When the reaction Si-H* + SiH3Cl → Si-Cl* + SiH4 on H/Si(100)-(2×1) at one H per dimer atom (surface cell area 1.18 nm²) is calculated with r2SCAN+rVV10 (remark: this method missed its lab check on barriers), the activation energy E<sub>a</sub> referenced to the adsorbed state is 1.71 eV and the E<sub>TS</sub> − E(separated reactants) is 1.46 eV.